[r2SCAN+rVV10] amorphous SiO2 surface at a coverage of 4.1 OH per nm², C atom (in a molecule with no bond to the surface; bonded to 2 H, C and Ru) of intact adsorbed RuCpEt(CO)2, surface concentration Γ = 0.69 nm⁻² (remark: one small patch, and a learned potential made the glass; the surface is metastable, as it has a lower form): d_C-H = 1.09 Å, length of the C–C bond = 1.52 Å, d_C-Ru = 2.16 Å, height above the topmost non-hydrogen atom of the adsorbate-free surface = 0.3 Å